Ag2CdS3SeSi in Cm; HSE; atomic volume: 23 Å³/atom